- AlAsO4 [C222_1]: HSE06 hybrid DFT theoretical smallest direct gap 6.197 eV, hole mass (harmonic mean over directions) 2.546 m_e
- CdZnS2 [P3m1]: HSE06@PBE theoretical smallest direct gap 2.385 eV
- CoPt4 [I4/mmm], spins ferromagnetic: DFT (PBEsol) lattice constant a 2.721 Å, lattice constant c 19.17 Å, density 19.64 g/cm³, mean distance to the nearest neighbour 2.648 Å
- MnPt4Zn [P4/mmm]: SOGGA11 (remark: not the ground state) density of states within about 0.2 eV of the Fermi level 0.688 states/eV per atom, spin polarisation near the Fermi level 34.69 %, largest spin moment on one atom 3.656 μB
- N9P [R-3]: MVS mean electron effective mass 1.82 electron masses
- RhTiV [P2/c]: TM density of states within about 0.4 eV of the Fermi level 1.030 states/eV per atom
- NiP2Si [P-4m2], (001) biaxial strain, ε = -0.5%: HSE06 hybrid DFT density of states within about 0.2 eV of the Fermi level 0.225 states/eV per atom, mean Fermi velocity 7.802 10⁵ m/s
- CoFeNi4Pt4 [P4mm]: WC density of states within about 0.2 eV of the Fermi level 1.266 states/eV per atom, spin polarisation near the Fermi level -57.26 %, largest spin moment on one atom 2.814 μB